formula & space group & method & volume [Å³ per atom] \\
\hline
TcI$_2$Cl$_2$ & P2/c & r2SCAN+rVV10 & 30.5 \\